* gaseous InMe(NMe3), name: methyl(trimethylamine)indium: PBE0-D3(BJ)//ωB97X-D3(BJ) (remark: not checked against measurements) vertical ionisation energy (VIE) 6.55 eV, adiabatic ionization energy 6.29 eV